{"compound": "RhIrLaSb₂", "space_group": "P4/nmm, No. 129", "system": "neutral Sb-site vacancy (4-fold site), 30 atoms per supercell", "method": "HSE06", "N(E) within ~0.4 eV of EF [states/eV per atom]": 0.527}
{"compound": "Ni₄Ru₈VTi₃", "space_group": "I4/mmm, No. 139", "method": "r2SCAN+rVV10", "cell volume per atom [Å3/atom]": 13}
{"compound": "Ni3Fe", "space_group": "P4/mmm", "system": "Li substituting for Ni (next to 12 Ni), 1 in 24", "method": "r2SCAN+rVV10", "N(E) within ~0.4 eV of EF [states/eV per atom]": 0.845, "spin polarization ratio near the Fermi energy [%]": -66.60, "total spin magnetic moment of the cell [μB]": 38.5, "maximum site-projected spin moment [μB]": 2.984}
{"compound": "AlW₅Ta₆", "space_group": "C2/m, No. 12", "system": "neutral Ta-site vacancy (next to 2 Al, 6 Ta and 6 W), 24-atom supercell, elemental reference states", "method": "PET-MAD-S 1.6 (machine-learned potential)", "E_form [eV]": 3.7}